Computed values

Within r2SCAN ΔSCF on r2SCAN+rVV10 geometries, a surface Rh atom (bonded to 9 Rh, and to Ti of the adsorbate; level with the adsorbate-free surface's top heavy atom) beside intact adsorbed TiCl4 on bare Rh(111) (coverage 1.01 per nm²) (remark: its lab check passed, but had no case like this) is found to have a core-level Rh 3d5/2 binding energy (from the Fermi level, calibrated to one measured line) of 307.42 eV, a core-level Rh 3d5/2 binding-energy shift (relative to the substrate's own line) of 0.20 eV, an initial-state part of the Rh 3d5/2 shift (relative to the substrate's own line) of -0.31 eV and a final-state (screening) part of the Rh 3d5/2 shift (relative to the substrate's own line) of 0.51 eV.